compound & case & method & remark & initial-state O 1s core-level binding energy shift relative to the O average in the defect-free film [eV] & O 1s binding energy shift in the initial-state approximation, relative to the same atom without the defect [eV] \\
\hline
a-In$_{2}$O$_{3}$ & O atom (bonded to 4 In; 3.26 Å from the defect) at interstitial H (charge +1; as a hydroxyl; nearest metals In at 2.5 Å, In at 2.5 Å, In at 2.6 Å, In at 2.7 Å and In at 2.8 Å) & r²SCAN & not checked against measurements; a learned potential made the glass; without the cell's charged background, about 0.2 eV higher per unit of positive charge; with the core hole its sign may differ & 0.27 & 0.19 \\
amorphous In-Ga-Zn oxide (In:Ga:Zn = 3:1:1) & O atom (bonded to 3 In and 1 Ga; 3.29 Å from the defect) at an O vacancy holding two H (charge +2; as one H on metal and a hydroxyl; the missing O was bonded to 2 In and 2 Zn; nearest metals In at 2.0 Å, Zn at 2.2 Å, In at 2.4 Å, Zn at 2.7 Å and Zn at 3.1 Å) & r²SCAN & not checked against measurements; a learned potential made the glass; without the cell's charged background, about 0.2 eV higher per unit of positive charge; with the core hole its sign may differ & 0.32 & 0.17 \\
InGaZnO$_{4}$ (amorphous, quench rate = 270 K/ps) & O atom (bonded to 3 In and 1 Ga; 2.72 Å from the defect) at an O vacancy holding one H (charge -1; as H on metal; the missing O was bonded to 2 In and 2 Zn; nearest metals Zn at 1.8 Å, In at 2.1 Å, Zn at 2.1 Å, In at 2.4 Å and Ga at 3.3 Å) & r²SCAN & not checked against measurements; a learned potential made the glass; it may ionize in a larger cell; metals trap two of the electrons, and in HSE06 such forms are almost never as stable as charge +1; without the cell's charged background, about 0.2 eV higher per unit of positive charge; with the core hole its sign may differ & 0.39 & 0.37 \\
amorphous oxide of In and Zn in the atomic ratio 1:3 & O atom (bonded to 2 In and 2 Zn; 2.51 Å from the defect) at interstitial H (charge -1; as a hydroxyl; nearest metals Zn at 2.0 Å, Zn at 2.2 Å, Zn at 2.6 Å, In at 2.6 Å and Zn at 2.7 Å) & r²SCAN & not checked against measurements; a learned potential made the glass; it may ionize in a larger cell; metals trap two of the electrons, and in HSE06 such forms are almost never as stable as charge +1; without the cell's charged background, about 0.2 eV higher per unit of positive charge; with the core hole its sign may differ & -0.10 & 0.01 \\
amorphous In-Ga-Zn oxide (In:Ga:Zn = 2:1:1) & O atom (bonded to 1 In and 2 Zn; to 1 In and 3 Zn without the defect; 3.56 Å from the defect) at an O vacancy (charge +2; the missing O was bonded to 2 In and 1 Ga; nearest metals In at 2.2 Å, Ga at 2.9 Å, Zn at 3.2 Å, In at 3.4 Å and Ga at 3.8 Å) & r²SCAN & not checked against measurements; a learned potential made the glass; without the cell's charged background, about 0.2 eV higher per unit of positive charge; with the core hole its sign may differ & -0.01 & 0.03 \\
amorphous Ga-Zn oxide (Ga:Zn = 2:1) & O atom (bonded to 3 Ga; 3.01 Å from the defect) at an O vacancy holding one H (charge +1; as H on metal; the missing O was bonded to 3 Ga; nearest metals Ga at 1.8 Å, Ga at 2.0 Å, Ga at 2.3 Å, Zn at 3.2 Å and Ga at 3.3 Å) & r²SCAN & not checked against measurements; a learned potential made the glass; without the cell's charged background, about 0.2 eV higher per unit of positive charge; with the core hole its sign may differ & 0.45 & 0.03 \\
amorphous phase of In-Ga-Zn-O with 5:1:3 cation stoichiometry & O atom (bonded to 4 In; 3.09 Å from the defect) at interstitial H (charge +1; as a hydroxyl; nearest metals Zn at 2.2 Å, Ga at 2.5 Å, In at 2.7 Å, In at 2.7 Å and In at 2.7 Å) & r²SCAN & not checked against measurements; a learned potential made the glass; the structure isn't a minimum in HSE06; without the cell's charged background, about 0.2 eV higher per unit of positive charge; with the core hole its sign may differ & -0.21 & 0.11 \\
amorphous In-Ga-Zn oxide (In:Ga:Zn = 2:1:3) & O atom (bonded to 2 In and 1 Ga; 3.71 Å from the defect) at interstitial H (charge -1; as a hydroxyl; nearest metals Zn at 2.5 Å, Zn at 2.6 Å, In at 2.7 Å, In at 2.9 Å and Zn at 2.9 Å) & r²SCAN & not checked against measurements; a learned potential made the glass; it may ionize in a larger cell; metals trap two of the electrons, and in HSE06 such forms are almost never as stable as charge +1; without the cell's charged background, about 0.2 eV higher per unit of positive charge; with the core hole its sign may differ & -0.14 & -0.19 \\
amorphous phase of In-Ga-Zn-O with 1:1:4 cation stoichiometry & O atom (bonded to 1 In and 2 Zn; 2.06 Å from the defect) at an O vacancy holding two H (charge +2; as one H on metal and a hydroxyl; the missing O was bonded to 1 Ga and 2 Zn; nearest metals Ga at 1.8 Å, Zn at 1.9 Å, Zn at 2.9 Å, Ga at 3.3 Å and Zn at 3.4 Å) & r²SCAN & not checked against measurements; a learned potential made the glass; without the cell's charged background, about 0.2 eV higher per unit of positive charge; with the core hole its sign may differ & -0.31 & 0.31 \\
amorphous oxide of In and Zn in the atomic ratio 1:5 & O atom (neighbours Zn at 2.03 Å (which has 3 O), Zn at 2.03 Å (5 O), Zn at 2.05 Å (4 O), Zn at 2.10 Å (4 O), Zn at 2.23 Å (5 O); 2.54 Å from the defect) at interstitial H (charge -1; as H on metal; nearest metals Zn at 1.6 Å, Zn at 1.7 Å, Zn at 2.4 Å, Zn at 2.6 Å and Zn at 3.1 Å) & r²SCAN & not checked against measurements; a learned potential made the glass; usually not the lowest form at this charge; without the cell's charged background, about 0.2 eV higher per unit of positive charge; with the core hole its sign may differ & -0.34 & -0.39 \\
amorphous phase of In-Ga-Zn-O with 1:2:1 cation stoichiometry & O atom (bonded to 2 Ga; 2.74 Å from the defect) at an O vacancy (charge +2; the missing O was bonded to 3 Ga; nearest metals Ga at 2.5 Å, Ga at 2.6 Å, Ga at 2.8 Å, Zn at 3.5 Å and Ga at 3.6 Å) & r²SCAN & not checked against measurements; a learned potential made the glass; includes a lasting rearrangement of the glass; without the cell's charged background, about 0.2 eV higher per unit of positive charge; with the core hole its sign may differ & -0.27 & 0.28 \\